HISS run on Ca6S5 (space group C2/m, no. 12), (010) facet, 11.9 Å thick film finished: calculated energy gap = 1.56 eV
rVV10 run on CrF5 (space group Pbcm, no. 57), tantalum replacing chromium (Ta_Cr), substitution level 1/4 finished: net spin magnetic moment per cell = 3 μB, maximum spin magnetic moment on a single atom = 0.833 μB
DFT (PBEsol) run on C2CrN2Ti3 (space group P4mm, no. 99), boron replacing carbon (B_C) (next to 1 Cr and 5 Ti), substitution level 1/8 finished: N(E) within ~0.4 eV of EF = 0.322 states/eV per atom, net spin magnetic moment per cell = 0.098 μB, maximum spin magnetic moment on a single atom = 1.917 μB
DFT (PBEsol) run on Au3InPd3Sb (space group Pm, no. 6) finished: bulk modulus K = 153 GPa
hybrid DFT (HSE06) run on AuInZr (space group P-62m, no. 189), (10-10) facet, 18.7 Å thick film finished: WF = 4.05 eV
hybrid DFT (HSE06) run on BiTi3 (space group I4/mcm, no. 140), (101) facet, 11.8 Å thick film finished: WF = 3.96 eV
SOGGA run on BaMnNiP2 (space group I-4m2, no. 119), chromium replacing manganese (Cr_Mn), substitution level 1/5 finished: N(E) within ~0.4 eV of EF = 0.606 states/eV per atom
hybrid DFT (HSE06) run on ordered Mg0.5Hg0.25Zn0.25S (space group I-42m, no. 121), (100) facet, 14.2 Å thick film finished: calculated energy gap = 2.86 eV